DFT results

compound  system  theory  remark  heaped or upright minus flat-lying energy difference [eV]
Nb_5 cluster adsorbed on Al(111)  unreacted adsorbed state  r²SCAN+rVV10  this method missed its lab check; rests on an intact structure that is metastable against reacting with the surface  0.33
5-atom aluminum cluster adsorbed on the α-cristobalite SiO2(101) surface bearing 2.4 trimethylsiloxy and 2.4 OH groups per nm²  unreacted adsorbed state  GGA-PBEsol  the same calculation in r2SCAN+rVV10 missed its lab check; may include a change of the surface itself; an atom lies within the surface; rests on an intact structure that is metastable against reacting with the surface; the flat form isn't level  -0.29
Bi_4 on Ru(0001) with every fcc hollow filled by H  unreacted adsorbed state  RPBE  the same calculation in r2SCAN+rVV10 missed its lab check  0.92
cluster of 6 Mn atoms on the bare RuO2(110) surface  unreacted adsorbed state  RPBE  the same calculation in r2SCAN+rVV10 missed its lab check; a larger cell may hold a lower, longer shape; rests on an intact structure that is metastable against reacting with the surface; the slab's magnetism may be an artefact  1.06
a 6-atom Pt cluster on bare NiAl(110)  unreacted with the surface  r²SCAN+rVV10  this method missed its lab check; a larger cell may hold a lower, longer shape  0.77
a 6-atom Pd cluster on monolayer 1T-PtSe2  unreacted with the surface  HSE06+D3(BJ)//r²SCAN+rVV10  the same calculation in r2SCAN+rVV10 missed its lab check; rests on an intact structure that is metastable against reacting with the surface  0.56
cluster of 4 Fe atoms on the bare RuAl(110) surface  unreacted adsorbed state  RPBE  the same calculation in r2SCAN+rVV10 missed its lab check  1.12
3-atom Mg cluster on TiN(111) capped by 1 ML F occupying the N sites of the following layer  unreacted adsorbed state  RPBE  the same calculation in r2SCAN+rVV10 missed its lab check; an idealized termination  -0.19
cluster of 5 Co atoms on the bare AlN(10-10) surface  unreacted adsorbed state  rev-vdW-DF2  the same calculation in r2SCAN+rVV10 missed its lab check  0.84
cluster of 4 Sb atoms on the bare MgO(100) surface  unreacted adsorbed state  r²SCAN+rVV10  this method missed its lab check  -1.32
Nb_6 cluster adsorbed on Ta(110)  unreacted adsorbed state  GGA-PBEsol  the same calculation in r2SCAN+rVV10 missed its lab check  0.63
Sb_4 cluster adsorbed on Ag(111)  unreacted adsorbed state  RPBE  the same calculation in r2SCAN+rVV10 missed its lab check  1.02